Relaxed structures from a DFT study of Ge at the coincidence interface of Ru(0001) with Ti-terminated TiN(111)

They can include metastable forms and reference structures, such as a clean host or a free molecule. Learned potentials proposed many of the starting structures, and made any amorphous part.

A periodic cell (GeN39Ru95Ti52), relaxed in r2SCAN with the first 42 atoms held:
187
Lattice="10.8172 0 0 -5.4086 9.368 0 5.4086 -3.1227 22.3658" pbc="T T T"
N 11.245 -1.65 18.346
N 12.058 1.209 18.323
N 4.123 1.935 18.346
N 9.988 3.342 18.346
N 8.332 -2.351 18.398
N 14.12 -0.964 18.357
N 6.186 -0.238 18.398
N 9.146 0.509 18.357
N 7.038 2.648 18.37
N 2.091 4.081 18.357
N 4.997 4.837 18.37
N 7.913 5.509 18.37
N 0.021 6.216 18.398
Ti 4.906 -1.505 19.528
Ti 7.875 -0.608 19.528
Ti 10.822 0.037 19.503
Ti 2.873 0.724 19.503
Ti 5.772 1.468 19.542
Ti 11.661 2.865 19.503
Ti 6.649 4.332 19.535
Ti 9.567 5.004 19.542
Ti 1.758 5.74 19.528
Ti 4.608 6.523 19.542
Ti 12.869 -2.195 19.551
Ti 8.705 2.208 19.551
Ti 3.782 3.613 19.551
Ru 5.323 3.512 21.736
Ru 8.022 3.593 21.736
Ru 6.603 5.89 21.736
Ru 10.685 -1.152 21.754
Ru 13.416 -1.059 21.762
Ru 3.972 1.2 21.754
Ru 6.758 1.179 21.762
Ru 9.415 1.167 21.762
Ru 12.058 1.209 21.77
Ru 2.526 3.518 21.762
Ru 10.7 3.578 21.754
Ru 3.865 5.813 21.762
Ru 9.325 6.002 21.762
Ru 8.022 -1.197 21.864
Ru 5.342 -1.083 21.864
Ru 1.175 5.907 21.864
Ru 5.28 0.399 1.532
Ru 7.976 0.429 1.53
Ru 6.641 2.758 1.521
Ru 9.358 2.774 1.547
Ru -0.081 5.099 1.53
Ru 2.614 5.124 1.531
Ru 5.3 5.117 1.522
Ru 8.011 5.098 1.522
Ru -1.456 7.419 1.528
Ru 1.24 7.448 1.503
Ru 6.64 7.446 1.547
Ru 3.937 7.474 1.529
Ru 2.592 0.393 1.583
Ru 10.686 0.438 1.595
Ru 1.268 2.774 1.583
Ru 3.954 2.755 1.55
Ru 6.642 -0.372 3.645
Ru 9.333 -0.364 3.647
Ru 5.305 1.967 3.649
Ru 7.995 1.98 3.649
Ru -1.458 4.33 3.643
Ru 3.954 4.321 3.648
Ru 6.65 4.316 3.646
Ru -2.813 6.649 3.642
Ru -0.102 6.657 3.642
Ru 2.59 6.665 3.642
Ru 5.288 6.657 3.649
Ru 1.234 -0.376 3.667
Ru 3.957 -0.387 3.651
Ru -0.112 1.992 3.67
Ru 2.609 1.973 3.669
Ru 1.257 4.336 3.653
Ru 2.608 0.405 5.778
Ru 5.306 0.405 5.821
Ru 7.991 0.426 5.801
Ru 10.697 0.414 5.792
Ru 3.963 2.74 5.819
Ru 1.261 2.76 5.781
Ru 6.663 2.752 5.824
Ru 9.34 2.773 5.793
Ru -0.109 5.098 5.823
Ru 2.603 5.091 5.818
Ru 5.301 5.088 5.822
Ru 7.999 5.093 5.819
Ru -1.465 7.425 5.818
Ru 1.24 7.436 5.819
Ru 3.942 7.422 5.795
Ru 6.64 7.409 5.791
Ru 12.056 -0.403 7.836
Ru 3.945 -0.389 7.911
Ru 6.671 -0.37 7.941
Ru 9.336 -0.391 7.866
Ru 2.612 1.937 7.898
Ru 5.327 1.956 7.937
Ru 8.034 1.98 7.949
Ru 10.714 2.01 7.863
Ru 1.255 4.294 7.918
Ru 3.957 4.276 7.93
Ru 9.35 4.324 7.932
Ru 2.594 6.638 7.929
Ru 5.277 6.633 7.94
Ru -0.116 6.653 7.941
Ru 7.972 6.655 7.925
Ru 6.656 4.304 7.958
Ge 10.672 0.474 9.829
Ru 2.57 0.332 9.988
Ru 1.329 2.744 10.02
Ru 5.298 0.327 10.063
Ru 8.031 0.417 10.114
Ru 3.977 2.63 10.076
Ru 6.714 2.745 10.101
Ru 9.424 2.842 10.108
Ru 5.277 5.04 10.089
Ru -0.034 5.11 10.07
Ru 2.602 5.059 10.056
Ru 7.969 5.136 10.089
Ru -1.483 7.424 10.066
Ru 1.24 7.429 10.058
Ru 3.869 7.415 10.08
Ru 6.548 7.436 10.077
Ti 5.012 -1.413 12.331
Ti 7.887 -0.733 12.333
Ti 10.827 -0.062 12.299
Ti 2.976 0.822 12.309
Ti 5.836 1.496 12.286
Ti 8.664 2.171 12.314
Ti 0.725 2.96 12.331
Ti 3.729 3.666 12.293
Ti 6.641 4.346 12.303
Ti 9.515 5.065 12.282
Ti 1.642 5.812 12.326
Ti 4.599 6.466 12.283
Ti 7.529 7.22 12.29
N 12.506 -0.449 13.437
N 10.372 1.666 13.429
N 2.458 2.462 13.45
N 9.569 -1.196 13.465
N 4.581 0.27 13.48
N 7.455 0.956 13.5
N 5.383 3.162 13.466
N 8.296 3.846 13.475
N 0.387 4.607 13.49
N 3.311 5.333 13.486
N 6.264 6.029 13.464
N -1.643 6.742 13.489
N 1.238 7.463 13.512
Ti 12.052 1.222 14.644
Ti 11.236 -1.659 14.663
Ti 3.318 -0.939 14.663
Ti 6.22 -0.227 14.686
Ti 9.142 0.499 14.668
Ti 4.148 1.95 14.676
Ti 7.04 2.652 14.686
Ti 9.967 3.373 14.677
Ti 2.071 4.11 14.674
Ti 4.981 4.84 14.68
Ti 7.912 5.537 14.678
Ti -0.003 6.256 14.683
Ti 2.912 6.997 14.682
N 12.898 -2.149 15.912
N 4.981 -1.43 15.936
N 7.893 -0.705 15.936
N 10.812 0.015 15.895
N 2.901 0.739 15.9
N 5.804 1.459 15.927
N 8.719 2.168 15.913
N 11.637 2.897 15.903
N 3.735 3.63 15.914
N 6.648 4.34 15.919
N 9.562 5.049 15.926
N 1.661 5.787 15.936
N 4.578 6.509 15.923
Ti 6.65 -1.911 17.2
Ti 9.564 -1.185 17.165
Ti 12.484 -0.468 17.152
Ti 4.562 0.25 17.168
Ti 7.47 0.972 17.163
Ti 10.39 1.683 17.155
Ti 2.481 2.422 17.154
Ti 5.383 3.143 17.159
Ti 8.313 3.835 17.157
Ti 0.411 4.571 17.169
Ti 3.329 5.305 17.165
Ti 6.249 6.026 17.157
Ti 9.15 6.726 17.165

A periodic cell (GeN39Ru95Ti52), relaxed in r2SCAN with the first 42 atoms held:
187
Lattice="10.8172 0 0 -5.4086 9.368 0 5.4086 -3.1227 22.3658" pbc="T T T"
N 11.245 -1.65 18.346
N 12.058 1.209 18.323
N 4.123 1.935 18.346
N 9.988 3.342 18.346
N 8.332 -2.351 18.398
N 14.12 -0.964 18.357
N 6.186 -0.238 18.398
N 9.146 0.509 18.357
N 7.038 2.648 18.37
N 2.091 4.081 18.357
N 4.997 4.837 18.37
N 7.913 5.509 18.37
N 0.021 6.216 18.398
Ti 4.906 -1.505 19.528
Ti 7.875 -0.608 19.528
Ti 10.822 0.037 19.503
Ti 2.873 0.724 19.503
Ti 5.772 1.468 19.542
Ti 11.661 2.865 19.503
Ti 6.649 4.332 19.535
Ti 9.567 5.004 19.542
Ti 1.758 5.74 19.528
Ti 4.608 6.523 19.542
Ti 12.869 -2.195 19.551
Ti 8.705 2.208 19.551
Ti 3.782 3.613 19.551
Ru 5.323 3.512 21.736
Ru 8.022 3.593 21.736
Ru 6.603 5.89 21.736
Ru 10.685 -1.152 21.754
Ru 13.416 -1.059 21.762
Ru 3.972 1.2 21.754
Ru 6.758 1.179 21.762
Ru 9.415 1.167 21.762
Ru 12.058 1.209 21.77
Ru 2.526 3.518 21.762
Ru 10.7 3.578 21.754
Ru 3.865 5.813 21.762
Ru 9.325 6.002 21.762
Ru 8.022 -1.197 21.864
Ru 5.342 -1.083 21.864
Ru 1.175 5.907 21.864
Ru 5.282 0.412 1.53
Ru 7.979 0.443 1.529
Ru 3.955 2.768 1.549
Ru 6.642 2.771 1.52
Ru -0.078 5.114 1.532
Ru 2.615 5.137 1.532
Ru 5.302 5.131 1.522
Ru 8.014 5.112 1.519
Ru -1.454 7.434 1.531
Ru 1.244 7.461 1.505
Ru 3.939 7.488 1.534
Ru 2.593 0.406 1.583
Ru 10.687 0.453 1.583
Ru 1.271 2.789 1.584
Ru 9.362 2.789 1.56
Ru 6.641 7.459 1.552
Ru 6.651 -0.349 3.644
Ru 5.307 1.992 3.642
Ru 8.001 2.004 3.642
Ru 3.957 4.348 3.645
Ru 6.654 4.344 3.646
Ru -1.454 4.355 3.646
Ru -2.813 6.679 3.644
Ru -0.097 6.685 3.644
Ru 2.599 6.693 3.65
Ru 1.236 -0.351 3.673
Ru 3.957 -0.362 3.652
Ru 9.338 -0.338 3.655
Ru -0.108 2.014 3.668
Ru 2.613 1.998 3.669
Ru 1.262 4.363 3.659
Ru 5.292 6.686 3.651
Ru 2.601 0.434 5.792
Ru 5.31 0.441 5.813
Ru 8.005 0.45 5.809
Ru 10.701 0.455 5.79
Ru 1.265 2.806 5.781
Ru 3.978 2.787 5.806
Ru 6.662 2.797 5.806
Ru 9.359 2.806 5.813
Ru -0.096 5.141 5.807
Ru 2.61 5.13 5.825
Ru 5.315 5.122 5.822
Ru 7.999 5.135 5.808
Ru -1.462 7.461 5.816
Ru 1.249 7.471 5.82
Ru 3.95 7.48 5.827
Ru 6.647 7.458 5.816
Ru 3.944 -0.342 7.91
Ru 6.664 -0.329 7.929
Ru 9.356 -0.304 7.931
Ru 12.032 -0.327 7.882
Ru 2.627 1.998 7.869
Ru 5.34 2.004 7.915
Ru 8.022 2.024 7.894
Ru 10.74 2.054 7.863
Ru 3.972 4.33 7.927
Ru 1.26 4.362 7.935
Ru 9.361 4.384 7.92
Ru -0.109 6.698 7.941
Ru 2.611 6.695 7.938
Ru 5.295 6.681 7.932
Ru 7.985 6.699 7.933
Ru 6.666 4.352 7.965
Ru 2.544 0.424 9.957
Ru 10.688 0.575 10.01
Ru 1.434 2.815 10.016
Ge 9.483 2.961 10.024
Ru 5.298 0.388 10.054
Ru 7.99 0.446 10.086
Ru 4.019 2.68 10.053
Ru 6.707 2.788 10.099
Ru 5.297 5.092 10.096
Ru -0.001 5.225 10.122
Ru 2.626 5.151 10.063
Ru 7.956 5.215 10.127
Ru -1.48 7.492 10.07
Ru 1.276 7.487 10.056
Ru 3.911 7.545 10.068
Ru 6.553 7.522 10.068
Ti 5.017 -1.443 12.32
Ti 7.885 -0.758 12.332
Ti 10.821 -0.111 12.307
Ti 2.974 0.786 12.301
Ti 5.828 1.477 12.284
Ti 8.662 2.094 12.333
Ti 0.712 2.893 12.298
Ti 3.72 3.651 12.288
Ti 6.643 4.324 12.305
Ti 9.516 5.052 12.29
Ti 1.627 5.782 12.336
Ti 4.589 6.447 12.283
Ti 7.519 7.187 12.298
N 12.515 -0.477 13.436
N 10.364 1.631 13.439
N 2.45 2.435 13.436
N 9.556 -1.226 13.486
N 4.582 0.249 13.473
N 7.459 0.936 13.49
N 5.376 3.145 13.464
N 8.296 3.815 13.462
N 0.385 4.565 13.481
N 3.303 5.306 13.486
N 6.254 6.008 13.466
N -1.644 6.719 13.487
N 1.238 7.444 13.51
Ti 12.046 1.198 14.631
Ti 11.235 -1.685 14.677
Ti 3.329 -0.957 14.665
Ti 6.226 -0.236 14.678
Ti 9.14 0.476 14.673
Ti 4.145 1.935 14.671
Ti 7.045 2.637 14.679
Ti 9.963 3.351 14.675
Ti 2.064 4.084 14.664
Ti 4.976 4.824 14.676
Ti 7.908 5.51 14.675
Ti 0 6.24 14.685
Ti 2.903 6.971 14.685
N 12.901 -2.164 15.91
N 4.985 -1.442 15.934
N 7.89 -0.718 15.938
N 10.812 0 15.902
N 2.9 0.727 15.895
N 5.801 1.447 15.923
N 8.716 2.157 15.913
N 11.634 2.881 15.897
N 3.731 3.617 15.91
N 6.646 4.328 15.918
N 9.561 5.034 15.922
N 1.657 5.769 15.937
N 4.576 6.496 15.925
Ti 6.647 -1.916 17.199
Ti 9.562 -1.191 17.168
Ti 12.484 -0.472 17.153
Ti 4.563 0.243 17.169
Ti 7.467 0.968 17.166
Ti 10.391 1.676 17.153
Ti 2.48 2.416 17.151
Ti 5.383 3.137 17.157
Ti 8.313 3.83 17.161
Ti 0.411 4.566 17.169
Ti 3.327 5.299 17.162
Ti 6.247 6.021 17.158
Ti 9.146 6.718 17.161

A periodic cell (GeN39Ru95Ti52), relaxed in r2SCAN with the first 42 atoms held:
187
Lattice="10.8172 0 0 -5.4086 9.368 0 5.4086 -3.1227 22.3658" pbc="T T T"
N 11.245 -1.65 18.346
N 12.058 1.209 18.323
N 4.123 1.935 18.346
N 9.988 3.342 18.346
N 8.332 -2.351 18.398
N 14.12 -0.964 18.357
N 6.186 -0.238 18.398
N 9.146 0.509 18.357
N 7.038 2.648 18.37
N 2.091 4.081 18.357
N 4.997 4.837 18.37
N 7.913 5.509 18.37
N 0.021 6.216 18.398
Ti 4.906 -1.505 19.528
Ti 7.875 -0.608 19.528
Ti 10.822 0.037 19.503
Ti 2.873 0.724 19.503
Ti 5.772 1.468 19.542
Ti 11.661 2.865 19.503
Ti 6.649 4.332 19.535
Ti 9.567 5.004 19.542
Ti 1.758 5.74 19.528
Ti 4.608 6.523 19.542
Ti 12.869 -2.195 19.551
Ti 8.705 2.208 19.551
Ti 3.782 3.613 19.551
Ru 5.323 3.512 21.736
Ru 8.022 3.593 21.736
Ru 6.603 5.89 21.736
Ru 10.685 -1.152 21.754
Ru 13.416 -1.059 21.762
Ru 3.972 1.2 21.754
Ru 6.758 1.179 21.762
Ru 9.415 1.167 21.762
Ru 12.058 1.209 21.77
Ru 2.526 3.518 21.762
Ru 10.7 3.578 21.754
Ru 3.865 5.813 21.762
Ru 9.325 6.002 21.762
Ru 8.022 -1.197 21.864
Ru 5.342 -1.083 21.864
Ru 1.175 5.907 21.864
Ru 5.273 0.41 1.53
Ru 7.969 0.441 1.529
Ru 3.945 2.768 1.547
Ru 6.634 2.771 1.522
Ru 9.352 2.787 1.548
Ru -0.088 5.113 1.533
Ru 2.605 5.137 1.533
Ru 5.291 5.13 1.519
Ru 8.005 5.11 1.521
Ru -1.465 7.433 1.54
Ru 1.234 7.458 1.506
Ru 3.93 7.487 1.541
Ru 2.58 0.404 1.589
Ru 10.679 0.449 1.589
Ru 1.26 2.787 1.59
Ru 6.63 7.459 1.554
Ru 3.946 -0.366 3.646
Ru 6.632 -0.349 3.647
Ru 5.294 1.989 3.645
Ru 7.981 2.002 3.647
Ru -1.472 4.349 3.646
Ru 3.94 4.343 3.643
Ru 6.637 4.337 3.647
Ru -2.824 6.672 3.643
Ru 2.581 6.692 3.65
Ru 5.268 6.678 3.644
Ru 1.216 -0.353 3.689
Ru 9.313 -0.343 3.651
Ru -0.129 2.018 3.666
Ru 2.595 1.999 3.666
Ru 1.242 4.355 3.658
Ru -0.117 6.683 3.651
Ru 2.58 0.436 5.764
Ru 5.282 0.437 5.82
Ru 7.978 0.444 5.827
Ru 10.667 0.449 5.763
Ru 1.23 2.795 5.791
Ru 3.947 2.782 5.807
Ru 6.636 2.79 5.822
Ru 9.327 2.806 5.811
Ru -0.135 5.134 5.816
Ru 2.587 5.128 5.815
Ru 5.278 5.12 5.819
Ru 7.977 5.13 5.82
Ru 6.616 7.446 5.77
Ru -1.489 7.464 5.824
Ru 1.221 7.468 5.822
Ru 3.92 7.466 5.827
Ru 3.922 -0.354 7.929
Ge 11.967 -0.371 7.858
Ru 6.618 -0.333 7.942
Ru 9.313 -0.343 7.947
Ru 2.581 2.012 7.88
Ru 5.296 2 7.935
Ru 7.995 2.025 7.935
Ru 10.684 2.059 7.895
Ru 3.929 4.317 7.926
Ru 1.227 4.355 7.906
Ru 9.318 4.379 7.928
Ru -0.151 6.7 7.941
Ru 2.565 6.681 7.945
Ru 7.961 6.695 7.94
Ru 6.622 4.348 7.964
Ru 5.237 6.649 7.957
Ru 2.423 0.379 9.96
Ru 10.611 0.557 10.035
Ru 1.271 2.803 9.968
Ru 5.251 0.38 10.067
Ru 7.942 0.451 10.069
Ru 3.928 2.681 10.061
Ru 6.666 2.792 10.101
Ru 9.392 2.891 10.064
Ru 2.565 5.102 10.075
Ru 5.239 5.065 10.097
Ru -0.079 5.169 10.071
Ru 7.944 5.171 10.096
Ru -1.517 7.484 10.102
Ru 1.207 7.479 10.068
Ru 3.831 7.503 10.087
Ru 6.503 7.513 10.129
Ti 5.022 -1.442 12.332
Ti 7.903 -0.756 12.337
Ti 10.864 -0.113 12.303
Ti 3.014 0.782 12.264
Ti 5.856 1.478 12.282
Ti 8.717 2.117 12.282
Ti 0.748 2.905 12.312
Ti 3.746 3.652 12.294
Ti 6.665 4.317 12.302
Ti 9.525 5.044 12.287
Ti 1.646 5.793 12.328
Ti 4.606 6.449 12.284
Ti 7.521 7.181 12.288
N 12.542 -0.476 13.443
N 10.394 1.636 13.443
N 2.479 2.43 13.43
N 9.576 -1.22 13.479
N 4.599 0.249 13.478
N 7.478 0.936 13.487
N 5.396 3.143 13.464
N 8.313 3.812 13.461
N 0.398 4.572 13.474
N 3.319 5.313 13.487
N 6.267 6.004 13.465
N -1.634 6.718 13.491
N 1.253 7.448 13.512
Ti 12.077 1.201 14.634
Ti 11.245 -1.684 14.677
Ti 3.339 -0.96 14.664
Ti 6.235 -0.242 14.683
Ti 9.157 0.478 14.665
Ti 4.159 1.934 14.667
Ti 7.061 2.631 14.674
Ti 9.976 3.357 14.672
Ti 2.078 4.091 14.664
Ti 4.991 4.822 14.68
Ti 7.92 5.517 14.679
Ti 0.013 6.238 14.683
Ti 2.916 6.977 14.684
N 12.908 -2.164 15.912
N 4.993 -1.442 15.935
N 7.9 -0.716 15.936
N 10.822 0.002 15.899
N 2.912 0.727 15.896
N 5.813 1.448 15.922
N 8.727 2.157 15.91
N 11.646 2.882 15.895
N 3.74 3.615 15.91
N 6.655 4.326 15.916
N 9.57 5.035 15.922
N 1.666 5.77 15.936
N 4.584 6.496 15.925
Ti 6.651 -1.916 17.199
Ti 9.566 -1.19 17.167
Ti 12.487 -0.472 17.15
Ti 4.566 0.246 17.167
Ti 7.473 0.969 17.162
Ti 10.394 1.676 17.151
Ti 2.485 2.416 17.152
Ti 5.389 3.136 17.157
Ti 8.317 3.83 17.156
Ti 0.415 4.564 17.168
Ti 3.331 5.299 17.161
Ti 6.252 6.02 17.158
Ti 9.154 6.719 17.161

A slab (GeN39Ru96Ti52, net moment 6.3 μB), relaxed in r2SCAN with the first 42 atoms held:
188
Lattice="10.8172 0 0 -5.4086 9.368 0 0 0 33.02" pbc="T T F"
N 9.146 0.509 12.517
N 1.241 1.209 12.483
N 4.123 1.935 12.506
N 7.038 2.648 12.53
N -0.829 3.342 12.506
N 2.091 4.081 12.517
N 4.997 4.837 12.53
N -2.904 5.509 12.53
N 5.836 7.718 12.506
N -2.106 8.404 12.517
N 0.021 6.216 12.559
N 2.923 7.017 12.559
N 0.777 9.129 12.559
Ti 0.005 0.037 13.664
Ti 2.873 0.724 13.664
Ti 5.772 1.468 13.702
Ti 8.705 2.208 13.712
Ti 0.844 2.865 13.664
Ti 3.782 3.613 13.712
Ti 6.649 4.331 13.696
Ti -1.25 5.003 13.702
Ti 1.758 5.74 13.688
Ti 4.608 6.523 13.702
Ti -3.357 7.173 13.712
Ti -0.503 7.863 13.688
Ti 2.466 8.76 13.688
Ru 1.241 1.209 15.93
Ru 3.972 1.2 15.915
Ru 6.758 1.179 15.923
Ru 9.415 1.167 15.922
Ru 2.525 3.518 15.922
Ru 5.323 3.512 15.897
Ru -0.117 3.578 15.915
Ru 8.022 3.593 15.897
Ru 3.865 5.813 15.923
Ru 6.602 5.89 15.897
Ru -1.492 6.002 15.923
Ru 5.276 8.216 15.915
Ru -2.811 8.309 15.922
Ru 1.175 5.907 16.024
Ru 2.613 8.171 16.024
Ru -0.067 8.285 16.024
Ge -0.005 6.254 4.559
Ti 10.809 0.005 6.494
Ti 2.905 0.73 6.504
Ti 5.815 1.44 6.504
Ti 8.73 2.167 6.503
Ti 0.816 2.911 6.492
Ti 3.732 3.62 6.504
Ti 6.659 4.332 6.501
Ti -1.245 5.065 6.489
Ti 1.64 5.779 6.493
Ti 4.569 6.495 6.503
Ti -3.315 7.208 6.491
Ti -0.417 7.919 6.493
Ti 2.474 8.638 6.495
N 4.561 0.262 7.622
N 7.48 0.962 7.617
N -0.422 1.689 7.61
N 2.484 2.413 7.611
N 5.4 3.132 7.615
N 8.304 3.835 7.619
N 0.409 4.572 7.631
N 3.339 5.295 7.622
N 6.239 6.018 7.613
N -1.669 6.731 7.632
N 1.241 7.454 7.635
N 4.151 8.178 7.615
N -3.752 8.891 7.61
Ti 9.14 0.488 8.823
Ti 1.239 1.213 8.816
Ti 4.152 1.929 8.829
Ti 7.062 2.648 8.827
Ti -0.846 3.368 8.833
Ti 2.086 4.097 8.832
Ti 4.989 4.817 8.827
Ti -2.918 5.521 8.832
Ti -0.003 6.252 8.837
Ti 2.912 6.972 8.839
Ti 5.82 7.695 8.824
Ti -2.087 8.419 8.831
Ti 0.815 9.138 8.841
N 10.809 0.006 10.065
N 2.905 0.73 10.068
N 5.81 1.449 10.081
N 8.722 2.164 10.074
N 0.823 2.894 10.065
N 3.738 3.621 10.075
N 6.651 4.33 10.079
N -1.255 5.045 10.083
N 1.663 5.776 10.092
N 4.575 6.499 10.08
N -3.327 7.209 10.07
N -0.422 7.933 10.091
N 2.483 8.654 10.085
Ti 4.563 0.242 11.336
Ti 7.468 0.969 11.331
Ti -0.428 1.68 11.321
Ti 2.483 2.418 11.322
Ti 5.387 3.137 11.323
Ti 8.315 3.835 11.326
Ti 0.416 4.569 11.332
Ti 3.329 5.304 11.334
Ti 6.246 6.023 11.323
Ti -1.666 6.721 11.33
Ti 4.15 8.183 11.333
Ti -3.743 8.895 11.322
Ti 1.241 7.454 11.358
Ru -0.113 2.002 18.044
Ru 2.601 1.983 18.045
Ru 6.647 4.332 18.031
Ru -4.181 9.01 18.045
Ru 5.324 1.983 18.055
Ru 8.02 2.008 18.056
Ru 1.228 4.332 18.074
Ru 3.948 4.305 18.056
Ru -1.475 4.36 18.056
Ru 2.587 6.647 18.111
Ru -2.844 6.682 18.056
Ru -0.136 6.69 18.111
Ru 5.275 6.652 18.057
Ru -1.461 9.025 18.073
Ru 1.264 9.026 18.11
Ru 3.949 9.007 18.073
Ru 1.239 1.209 20.157
Ru 3.947 1.216 20.169
Ru 6.659 1.222 20.175
Ru 9.358 1.213 20.168
Ru 2.592 3.543 20.168
Ru 5.301 3.547 20.166
Ru -0.122 3.551 20.169
Ru 7.999 3.557 20.166
Ru -1.484 5.896 20.176
Ru 1.231 5.887 20.196
Ru 3.949 5.875 20.175
Ru 6.641 5.889 20.166
Ru -2.825 8.238 20.168
Ru -0.115 8.244 20.196
Ru 2.6 8.231 20.196
Ru 5.299 8.227 20.169
Ru -0.113 1.991 22.329
Ru 2.588 1.988 22.329
Ru 5.294 1.99 22.333
Ru 8.002 1.992 22.333
Ru -1.468 4.334 22.333
Ru 1.236 4.328 22.33
Ru 3.94 4.328 22.333
Ru 6.645 4.332 22.321
Ru -2.824 6.677 22.333
Ru -0.118 6.674 22.333
Ru 2.59 6.672 22.333
Ru 5.292 6.674 22.333
Ru -4.174 9.018 22.329
Ru -1.471 9.019 22.33
Ru 1.238 9.019 22.333
Ru 3.945 9.018 22.33
Ru 1.236 1.209 24.47
Ru 3.94 1.21 24.47
Ru 6.645 1.211 24.467
Ru 9.35 1.209 24.469
Ru -0.116 3.55 24.47
Ru 2.588 3.551 24.469
Ru 5.294 3.552 24.467
Ru 7.996 3.552 24.467
Ru -1.47 5.893 24.467
Ru 1.236 5.892 24.472
Ru 3.942 5.892 24.467
Ru 6.645 5.892 24.467
Ru -2.82 8.236 24.469
Ru -0.117 8.236 24.472
Ru 2.589 8.235 24.472
Ru 5.294 8.236 24.47
Ru -0.117 1.99 26.514
Ru 2.59 1.992 26.514
Ru 5.295 1.993 26.515
Ru 7.998 1.991 26.515
Ru -1.47 4.331 26.515
Ru 1.236 4.333 26.513
Ru 3.943 4.332 26.515
Ru 6.646 4.333 26.514
Ru -2.82 6.673 26.515
Ru -0.116 6.676 26.512
Ru 2.588 6.672 26.513
Ru 5.296 6.672 26.515
Ru -4.17 9.015 26.514
Ru -1.467 9.017 26.513
Ru 1.24 9.016 26.513
Ru 3.942 9.016 26.513
